1. Ga5Al4SbAs6P2 [Imm2]: HSE06 calculated band gap E$_{g}$ 1.15 eV
2. Mn8Sb15O29(AsO4) [Pm]: r²SCAN+U average volume per atom 16.2 Å3/atom